{"compound": "substitutional B on the Ti site in amorphous TiN", "system": "site average", "method": "RPBE on r²SCAN geometries", "remark": "not checked against measurements; a learned potential made the glass; some hops differ from the host atom's; only 2 sites gave a value; sites were chosen for an easy hop of the host's atom", "vacancy binding energy, Eb, with a neighbouring Ti vacancy (positive if attractive) [eV]": 0.42, "vacancy-hop activation energy relative to Ti self-diffusion (migration barrier difference minus binding energy) [eV]": -0.09}
{"compound": "substitutional Sn on the Ti site in amorphous Ti35Al15N50", "system": "site average", "method": "RPBE on r²SCAN geometries", "remark": "not checked against measurements; a learned potential made the glass; some hops don't start from their lowest state; some hops differ from the host atom's; only 1 site gave a value; sites were chosen for an easy hop of the host's atom", "vacancy binding energy, Eb, with a neighbouring Ti vacancy (positive if attractive) [eV]": 0.79, "vacancy-hop activation energy relative to Ti self-diffusion (migration barrier difference minus binding energy) [eV]": -0.66}